[r2SCAN] Na3Mg6Al(PO4)6 (space group R-3c): static dielectric constant = 12.9
[r2SCAN] BaNi3P7 (space group R3m), no spin: volumetric mass density = 4.21 g cm⁻³, cohesive energy (E_coh) = 3.92 eV/atom, DOS at EF = 0.425 per eV per atom
[r2SCAN] Au₂HgAsP (space group Cmc2₁): optical dielectric constant calculated with r2SCAN = 21.61
[r2SCAN+rVV10] CuIn (space group P6₃/mmc): net transport spin polarization along the majority-spin direction = 0.00 %, RMS Fermi velocity vF,rms = 11.50 10⁵ m/s, smallest principal value of the plasma frequency tensor = 8.98 eV, ρλ figure of merit = 7.4 10⁻¹⁶ Ω m², best-axis ρλ product = 6.8 10⁻¹⁶ Ω m², product of bulk resistivity and mean free path along the least favourable axis = 7.7 10⁻¹⁶ Ω m²
[G₀W₀@r2SCAN] BaCu₂Bi₂ (space group I4/mmm): G0W0 electron lifetime at 2 eV = 8.9 fs, inelastic mean free path of electrons at 2 eV from one-shot GW = 6.3 nm, inelastic mean free path of electrons at 5 eV from one-shot GW = 1.6 nm, G0W0 hole lifetime at 2 eV = 7.5 fs, G0W0 hole inelastic mean free path at 2 eV = 3.2 nm
[r2SCAN] Cu₂CdSiSe₄ (space group I-42m): E_f = -0.47 eV/atom
[HSE06] zincblende carborundum: computed lowest direct bandgap = 5.72 eV, volumetric mass density = 3.24 g cm⁻³; vs expt.: smallest direct gap 6.0 eV (3C, 298 K), density 3.21 g/cm³ (β (3C), 293 K)
[r2SCAN+rVV10] NaIrSe₂ (space group P6₃/mmc): bulk elastic modulus = 69 GPa
[HSE06] Zr₃WN₆ (space group Cmc2₁): computed lowest direct bandgap = 2.94 eV
[r2SCAN] ScGaNb2O8 (space group P2), (11-1) surface: surface energy γ = 1.04 J/m2
[r2SCAN] RaAg₂GeS₄ (space group I222): vertical energy gap from the conduction band edge to the next band up = 1.92 eV, smallest separation ΔE_min to the next band for near-edge hole states = 1.40 eV, lowest hole effective mass in any crystal direction = 0.45 mₑ, highest hole effective mass in any crystal direction = 0.68 mₑ, abs(Ev↑ − Ev↓) = 0.00 eV, vertical energy spacing from the valence band edge to the next band below = 1.50 eV
[TASK] GaAl₆Sb₇ (space group R3m): computed Eg^dir − Eg (TASK) = 0.00 eV
[r2SCAN+U] CrMo8O27 (space group Ama2): magnetic moment per atom = 0.00 μB per atom
[Boltzmann transport in two models of scattering (r2SCAN's bands fitted to HSE06's, with spin-orbit coupling)] ordered HfTe₀.₇₅Se₁.₂₅ (space group Pm), temperature: 300, bands: hse06, doping: 20: two-signed Seebeck coefficient S (T = 300 K) = 249 uV/K
[r2SCAN] ordered Ba₀.₅Ca₀.₅CdSnP₂(01-18) slab (space group R3m): surface energy γ = 0.43 J/m2
[r2SCAN] Gd₂Y₂O₄TeF₂ (space group P2₁/c): highest magnetic moment on any atom = 6.84 Bohr magnetons, magnetisation μ0M = 0.00 T, E(lowest non-FM order) − E(FM) = -3 meV per magnetic atom
[r2SCAN] CaPtRh₂O₆ (space group Cmmm): highest magnetic moment on any atom = 0.38 Bohr magnetons, magnetisation μ0M = 0.16 T, unsigned degree of spin polarisation at EF = 42 %, E(lowest non-FM order) − E(FM) = 7 meV per magnetic atom
[r2SCAN+rVV10] zinc-blende GeC (space group F-43m): elastic shear modulus = 162 GPa, modulus of elasticity = 380 GPa
[r2SCAN] MnFe₃Ni₄ (space group I4/mmm): atomic volume = 11.5 Å3/atom
[r2SCAN] Re2Al (space group I4/mmm), (105) surface: vacuum work function = 4.57 eV
[r2SCAN] NaHfS2 (space group P63/mmc): smallest principal value of the plasma frequency tensor = 0.99 eV, largest principal plasma frequency = 1.56 eV, ρλ figure of merit = 68.0 10⁻¹⁶ Ω m², best-axis ρλ product = 52.9 10⁻¹⁶ Ω m², product of bulk resistivity and mean free path along the least favourable axis = 158.6 10⁻¹⁶ Ω m², RMS Fermi velocity vF,rms = 2.28 10⁵ m/s
[the Boltzmann equation for a metal (on r2SCAN's electron-phonon coupling, with PBEsol's spin-orbit correction)] PtTe (space group R-3m), spin-orbit: if heavy: resistivity due to phonon scattering at 300 K, calculated with the r2SCAN functional and any correction for spin-orbit interaction = 15.40 uOhm cm, phonon-limited electrical resistivity at 300 K in the lowest-resistivity direction = 12.39 uOhm cm, maximum-to-minimum directional resistivity ratio = 2.41, electronic mean free path ℓ at T = 300 K from r²SCAN, with any spin–orbit coupling correction included = 8.8 nm, τ_Drude (300 K, r2SCAN, SOC-corrected where applicable) = 10.8 fs, r2SCAN resistivity of a square wire of width 8 nm at 300 K, including any spin-orbit correction = 24.9 uOhm cm
[r2SCAN] Lu₄ScRu₃ (space group P4/mmm): bulk elastic modulus = 88 GPa
[PBEsol, with independent particles] MoAlSi (space group P3112), gap: HSE06, wavelength: 365, period: 100, width: 30, height: 150: film RI at 365 nm = 4.02, extinction coefficient κ of the film at a wavelength of 365 nm = 2.40